Simulation summary

1. rhombohedral YInCO [R-3m]: PBEsol hole conductivity effective mass (directional harmonic mean) 0.251 mₑ, Hill-averaged shear modulus GH 74.04 GPa, VRH Young's modulus 188.1 GPa, elastic stiffness coefficient c11 271.7 GPa, elastic stiffness coefficient c12 70.77 GPa
2. tetragonal MgZnO2 [I-42d], biaxially strained by +1.5% in the (001) plane: LAK hole conductivity effective mass (directional harmonic mean) 1.139 mₑ
3. cubic Li3GaN2 [Ia-3], biaxially strained by -1% in the (110) plane: r2SCAN hole conductivity effective mass (directional harmonic mean) 0.719 mₑ, strain energy Es 1.521 meV/atom, mean biaxial stress (tension positive) -2.729 GPa
4. orthorhombic InS [Pnnm]: PBEsol hole conductivity effective mass (directional harmonic mean) 0.326 mₑ, Hill-averaged shear modulus GH 19.85 GPa, VRH Young's modulus 49.60 GPa, ν_VRH 0.249, aggregate compressional wave velocity VP 3.357 km s⁻¹